Calculated properties

Crystal & System & Theory & Remark & Total-energy difference relative to the preferred form with 2 site symmetry [eV] & Mean bond distance between the germanium atom and its first neighbours [angstrom] & Distance from Ge to its closest neighboring atom [angstrom] & Longest Ge nearest-neighbor bond length [angstrom] & off-centre displacement of germanium [angstrom] \\
\hline
Zn2SnO4 (P4122) containing 7.7×10²⁰ cm⁻³ substitutional Ge on Zn sites (3.12% site fraction) & periodic array of neutral dopants, site beside 6 O, at the undoped r2SCAN lattice, second-lowest competing form, site symmetry 2 & r2SCAN & not checked against measurements & 0.28 & 2.210 & 1.980 & 2.455 & 0.09 \\